DFT results

Formula	Case	Theory	Remark	ion-clamped dielectric constant in the a direction	b-axis optical permittivity	Optical-frequency dielectric constant for E ∥ c
rock-salt phase of MgO	(111) film at 0% biaxial strain, space group Fm-3m, pseudocubic axes a ≤ b ≤ c	r2SCAN+rVV10	not checked against measurements; from finite fields, so perhaps 2-3% low	2.91	2.91	2.91
perovskite-phase BaCeO₃	orthorhombic Pnma, fully relaxed, pseudocubic setting with a ≤ b ≤ c	DFT (LDA)	the same calculation in PBEsol on the r2SCAN+rVV10 structure missed its lab check	5.44	5.50	5.50
rutile TiO₂ supercell (8 formula units) containing 1 oxygen vacancy and 2 Al substituting for Ti	most stable configuration found, (110)-oriented film, +2% in-plane biaxial strain, Cm symmetry, axes of the ideal rutile cell, a ≤ b	DFT (PBEsol)	the same calculation in PBEsol on the r2SCAN+rVV10 structure missed its lab check	5.61	5.61	6.33
Ruddlesden-Popper Sr2TiO4	(001) film at -2% biaxial strain, space group I4/mmm, the ideal Ruddlesden-Popper cell's axes a ≤ b	DFT (PBEsol)	the same calculation in PBEsol on the r2SCAN+rVV10 structure missed its lab check	5.20	5.20	4.80
8-formula-unit SrTiO₃ perovskite supercell with 4 Ca substituted for Sr	epitaxial (001) film, in-plane biaxial strain of +3%, single quasirandom supercell in space group Pm, a ≤ b in pseudocubic notation	PBEsol on r2SCAN+rVV10 geometries	this method missed its lab check; for one orientation of the dopants	5.18	5.40	5.77
anatase TiO2 with 1 Be for Ti and 1 W for Ti in 8 formula units	lowest arrangement found, stress-free, space group P1, the ideal anatase cell's axes a ≤ b	PBEsol on r2SCAN+rVV10 geometries	this method missed its lab check	6.16	6.26	5.78
TiO₂ in the rutile structure	film orientation (111), coherent with IrO₂ substrate, space group C2/m, ideal rutile basis with a ≤ b	PBEsol on r2SCAN+rVV10 geometries	this method missed its lab check; its symmetry isn't settled	7.21	7.21	8.54
rutile TiO₂ supercell (16 formula units) containing 1 oxygen vacancy and 1 Mg substituting for Ti	space group Cm, lowest-energy configuration sampled, fully relaxed at zero pressure, a ≤ b in the parent rutile frame	DFT (PBEsol)	the same calculation in PBEsol on the r2SCAN+rVV10 structure missed its lab check	6.55	6.55	7.79
Ba-doped rutile TiO₂ with 2 Ba replacing Ti and 2 O vacancies per 8 formula units	lowest-energy arrangement identified, zero stress, space group C2, ideal rutile cell setting with a ≤ b	PBEsol on r2SCAN+rVV10 geometries	this method missed its lab check; the rutile cell is probably only metastable; the rutile cell is partly reconstructed; functionals give different space groups; the structure is a saddle, not a minimum	4.89	4.83	5.20
anatase-phase TiO₂ with 1 Gd substituted for Ti and 1 H inserted interstitially in a cell of 8 formula units	lowest in energy of the arrangements tried, cell shape and volume relaxed, space group P1, parent anatase cell axes with a ≤ b	DFT (LDA)	the same calculation in PBEsol on the r2SCAN+rVV10 structure missed its lab check	5.94	6.32	5.69
perovskite SrTiO3 with 1 Mg for Sr in 4 formula units	stress-free, space group Pm, pseudocubic axes a ≤ b ≤ c	PBEsol on r2SCAN+rVV10 geometries	this method missed its lab check	5.85	5.73	5.10
periodic stack of TiO₂ and SnO₂ (001) layers sharing one rutile lattice	fully relaxed P-421m cell, repeat of 2 + 2 cation layers, referred to ideal rutile axes, a no longer than b	DFT (PBEsol)	the same calculation in PBEsol on the r2SCAN+rVV10 structure missed its lab check	5.79	5.79	6.39
TiO₂:Al,Ta (rutile, 1 Al_Ti + 1 Ta_Ti in 8 f.u.)	most stable configuration found, (001)-oriented film, +2% in-plane biaxial strain, Cm symmetry, axes of the ideal rutile cell, a ≤ b	PBEsol on r2SCAN+rVV10 geometries	this method missed its lab check	6.18	6.18	7.43
4-formula-unit SrTiO₃ perovskite supercell with 1 Hf substituted for Ti	P1 phase, (111) thin film with +2% in-plane biaxial strain, axes apc ≤ bpc ≤ cpc	PBEsol on r2SCAN+rVV10 geometries	this method missed its lab check; for one orientation of the dopants	5.44	5.48	5.37
rutile TiO₂ supercell (8 formula units) containing 1 oxygen vacancy and 2 Sc substituting for Ti	-2% biaxially strained (110) film, most stable arrangement identified, orthorhombic Imm2, axes as in ideal rutile, taking a ≤ b	DFT (PBEsol)	the same calculation in PBEsol on the r2SCAN+rVV10 structure missed its lab check; for one orientation of the dopants	5.52	5.52	6.22
rutile TiO2	(110) film at +0.5% biaxial strain, space group Imma, the ideal rutile cell's axes a ≤ b	DFT (LDA)	the same calculation in PBEsol on the r2SCAN+rVV10 structure missed its lab check; its symmetry isn't settled	7.43	7.43	8.89
perovskite-phase LaAlO₃	epitaxial (001) film, -1% in-plane biaxial strain, I4/mcm symmetry, axes apc ≤ bpc	DFT (LDA)	the same calculation in PBEsol on the r2SCAN+rVV10 structure missed its lab check	4.71	4.71	4.85
Ruddlesden-Popper phase Ba₃Ti₂O₇	(001) film at +2% biaxial strain, space group Fmm2, the ideal Ruddlesden-Popper cell's axes a ≤ b	DFT (LDA)	the same calculation in PBEsol on the r2SCAN+rVV10 structure missed its lab check	5.34	5.34	5.43
periodic anatase TiO₂/ZrO₂ (100) heterostructure	1 and 1 cation planes in turn, stress-free, space group P21/m, the ideal anatase cell's axes	DFT (PBEsol)	the same calculation in PBEsol on the r2SCAN+rVV10 structure missed its lab check	5.25	5.45	5.07
Ruddlesden-Popper phase Sr₃Ti₂O₇	(001)-oriented film under +0.5% biaxial strain, space group I4/mmm, axes of the ideal Ruddlesden-Popper cell with a ≤ b	PBEsol on r2SCAN+rVV10 geometries	this method missed its lab check	5.53	5.53	5.27
rutile TiO₂ supercell (16 formula units) containing 1 oxygen vacancy and 2 Al substituting for Ti	lowest arrangement found, (110) film at -2% biaxial strain, space group Fmm2, the ideal rutile cell's axes a ≤ b	DFT (PBEsol)	the same calculation in PBEsol on the r2SCAN+rVV10 structure missed its lab check; the rutile cell can't hold a distortion that may lower it; for one orientation of the dopants	5.93	5.93	7.35
anatase polymorph of TiO₂ with substitution of 1 Ti by In and 1 O by Cl in every 8 formula units	lowest in energy of the arrangements tried, cell shape and volume relaxed, space group P1, parent anatase cell axes with a ≤ b	DFT (LDA)	the same calculation in PBEsol on the r2SCAN+rVV10 structure missed its lab check; functionals give different forms of the anatase cell; one mode may be slightly unstable	6.56	6.01	5.99
TiO₂:Ga,Mo (rutile, 2 Ga_Ti + 1 Mo_Ti in 8 f.u.)	most stable arrangement identified, unstressed, Imm2 (No. 44), ideal rutile frame with a ≤ b	PBEsol on r2SCAN+rVV10 geometries	this method missed its lab check	6.38	6.38	7.19
bismuth-doped TiO₂ anatase (2 Bi in place of titanium and 1 vacant oxygen site in 8 formula units)	lowest-energy configuration found, relaxed to zero stress, space group P-1, parent anatase axes with a ≤ b	DFT (PBEsol)	the same calculation in PBEsol on the r2SCAN+rVV10 structure missed its lab check; the anatase cell is probably only metastable	5.70	6.17	5.96
rutile-phase TiO₂ containing 1 Sc in place of Ti and 1 F in place of O per 8 formula units	most stable arrangement identified, unstressed, Imm2 (No. 44), ideal rutile frame with a ≤ b	DFT (LDA)	the same calculation in PBEsol on the r2SCAN+rVV10 structure missed its lab check	6.63	6.63	7.62
a (001) superlattice of rock-salt SrO and BaO	2 and 1 cation planes in turn, stress-free, space group I4/mmm, pseudocubic axes a ≤ b	DFT (PBEsol)	the same calculation in PBEsol on the r2SCAN+rVV10 structure missed its lab check	4.02	4.02	4.01
gadolinium-doped TiO₂ anatase (2 Gd in place of titanium and 1 vacant oxygen site in 8 formula units)	lowest in energy of the arrangements tried, cell shape and volume relaxed, space group P1, parent anatase cell axes with a ≤ b	PBEsol on r2SCAN+rVV10 geometries	this method missed its lab check; the anatase cell is probably only metastable; the anatase cell is partly reconstructed	5.52	5.49	5.73
anatase TiO2 with 1 Ce for Ti in 8 formula units	stress-free, space group Cmm2, the ideal anatase cell's axes a ≤ b	PBEsol on r2SCAN+rVV10 geometries	this method missed its lab check; functionals give different space groups	6.78	6.52	6.11
neodymium-doped TiO₂ anatase (2 Nd in place of titanium and 1 vacant oxygen site in 8 formula units)	lowest in energy of the arrangements tried, cell shape and volume relaxed, space group P1, parent anatase cell axes with a ≤ b	DFT (PBEsol)	the same calculation in PBEsol on the r2SCAN+rVV10 structure missed its lab check; the anatase cell is probably only metastable; the anatase cell is partly reconstructed	5.18	4.78	4.92
Ruddlesden-Popper Sr4Ti3O10 with 2 Al for Ti and 1 O vacancy in 2 formula units	lowest arrangement found, stress-free, space group Amm2, the ideal Ruddlesden-Popper cell's axes a ≤ b	DFT (LDA)	the same calculation in PBEsol on the r2SCAN+rVV10 structure missed its lab check; its symmetry isn't settled	4.93	4.93	4.87
rutile TiO₂ supercell (8 formula units) containing 1 oxygen vacancy and 1 Mg substituting for Ti	fully strained (110) epilayer on MoO₂, lowest-energy configuration sampled, SG P1, axes as in ideal rutile, a ≤ b	PBEsol on r2SCAN+rVV10 geometries	this method missed its lab check; for one orientation of the dopants	5.51	5.50	6.60
perovskite SrTiO3 with 5 Ba for Sr in 8 formula units	one quasi-random cell, stress-free, space group Cm, pseudocubic axes a ≤ b ≤ c	PBEsol on r2SCAN+rVV10 geometries	this method missed its lab check	6.07	6.08	6.08